Calculated properties

formula; case; method; remark; result
a Mo vacancy near the interface of amorphous SiO2 on monolayer MoS2; 3.1 Å into the monolayer MoS2 from interface 1, at a site bonded to 6 S; r2SCAN+rVV10; "one site in one model; one charge is only metastable; includes a wider rearrangement of the stack; the carrier is trapped on other atoms nearby; not converged with the cell's size; a broken-symmetry spin state; the same calculation in HSE06 missed its lab check"; Et − EV (-2/-3, ML MoS2) 2.01 eV
O vacancy in the near-interface region of amorphous Al2O3 on a single MoS2 layer; site in the amorphous Al2O3 film, 1.5 Å off interface 1, CN = 3 (Al); TASK; "one site in one model; one charge is only metastable; includes a wider rearrangement of the stack; not converged with the cell's size; a lower structure may be missing; the same calculation in HSE06 missed its lab check"; Et − EV (+2/0, ML MoS2) 3.15 eV